We ran HSE06 on r²SCAN geometries on an O atom (bonded to 1 In, 2 Ga and 1 Zn; 2.49 Å from the defect) at an O vacancy holding one H (charge -1; as H on metal; the missing O was bonded to 2 Ga and 1 Zn; nearest metals In at 2.0 Å, In at 2.1 Å, In at 2.4 Å, Ga at 2.8 Å and Ga at 3.5 Å) in amorphous InGaZnO4 (remark: such values missed their lab check; a learned potential made the glass; it may ionize in a larger cell; metals trap two of the electrons, and in HSE06 such forms are almost never as stable as charge +1) and found that its ¹⁷O quadrupolar coupling constant C_Q is 1.66 MHz.